{"compound": "rhombohedral PZT 50/50", "space_group": "R3m", "system": "[0001] axis strained uniaxially by -1%", "method": "DFT-PBEsol", "V/N [A^3/atom]": 13.2}